Simulation summary

According to HSE, Nb on Hf's site next to Zr on Hf's site in monoclinic HfO2 in P21/c (charge 0, spin 1/2, about C1 symmetry, nucleus: O with 1 Nb at 2.04 Å, 1 Zr at 2.04 Å and 1 Hf at 2.14 Å, 2.04 Å from the atom with the most spin) has a ¹⁷O HFC principal value A_ii (lowest in magnitude) of -4.58 MHz, an oxygen-17 hyperfine interaction tensor eigenvalue with the middle absolute value of 6.57 MHz, a ¹⁷O A-tensor eigenvalue of largest magnitude of 7.23 MHz and a core correction A_1c to the ¹⁷O Fermi-contact hyperfine coupling of 1.23 MHz.